Calculated properties

Within r²SCAN, an O atom (bonded to 3 Ga; 2.71 Å from the defect) at an O vacancy (charge +2; the missing O was bonded to 1 Ga and 2 Zn; nearest metals Zn at 2.2 Å, Zn at 2.4 Å, Ga at 2.5 Å, Ga at 2.7 Å and Ga at 2.7 Å) in melt-quenched amorphous InGaZnO4 (quench rate 270 K/ps) (remark: not checked against measurements; a learned potential made the glass; includes a lasting rearrangement of the glass; without the cell's charged background, about 0.2 eV higher per unit of positive charge; with the core hole its sign may differ) is found to have an initial-state O 1s binding-energy shift (relative to its element's mean in the defect-free film) of -0.30 eV and an initial-state O 1s binding-energy shift (relative to the same atom without the defect) of 0.24 eV.